Simulation summary

[r2SCAN] TiIn₃Mg₂S₈ (space group R-3m, No. 166): μ_Ti = 0.80 μ_B